Compound, Space group, System, Theory, Remark, Result
Mn2SSe, No. 156, -, DFT-PBE, not the ground state, Fermi-surface average of vF 1.669 10⁵ m/s; highest spin moment of any atom 4.347 μB
CoRu3, No. 25, -, vdW-DF2, doubtful, Fermi-surface average of vF 3.335 10⁵ m/s
LaTe, No. 194, on the lattice of YTe, SCAN, doubtful, Fermi-surface average of vF 3.518 10⁵ m/s
Fe2PtPd, Pmmm, -, DFT-PBE, doubtful, Fermi-surface average of vF 4.156 10⁵ m/s
B1 TiC, -, -, DFT-PBE, doubtful, Fermi-surface average of vF 5.687 10⁵ m/s
InIr3, No. 221, -, AM05, doubtful, Fermi-surface average of vF 3.293 10⁵ m/s
Al2Cu, P4/mmm, -, DFT (LDA), doubtful, Fermi-surface average of vF 10.32 10⁵ m/s
ScCuPCl, No. 160, -, PBE+D3(BJ), -, Fermi-surface average of vF 2.484 10⁵ m/s; spin polarization near the Fermi level 47.77 %; highest spin moment of any atom 0.235 μB